Computed values

r²SCAN gives slip by 1/2[1$\bar{1}$0] on the (111) plane in Cu (space group Fm$\bar{3}$m, cubic) a modulus of the Burgers vector for this slip of 2.528 Å.